Nb1 Rh1 in No. 10, Hf-on-Nb substitution (Hf$_{\mathrm{Nb}}$) (site 1 of 2), substituted fraction x = 1/12 / BEEF-vdW / electronic DOS in a window of about ±0.4 eV centered on the Fermi energy 0.869 states/eV per atom
Cr1 Mo4 V4 in No. 139 / r2SCAN meta-GGA / unit-cell edge length a 9.110 angstrom / cell parameter along the c axis 3.044 angstrom / crystallographic density D$_{x}$ 8.406 g/cc / average nearest-neighbor distance ⟨d$_{NN}$⟩ 2.591 angstrom / shortest interatomic distance 2.580 angstrom
IrRhNi2 in I-4m2, (100) surface, 3.6 Å film / DFT-LDA / work function Φ 5.25 eV
YRh4Ge2 in P42/mnm, Pt substituting for Rh, 1 in 16 / r2SCAN meta-GGA / unit-cell edge length a 7.679 angstrom / cell parameter along the c axis 3.842 angstrom / average distance from the dopant site to its 9 nearest neighbors 2.699 angstrom / atomic volume change ΔΩ/Ω$_{0}$ 0.369 %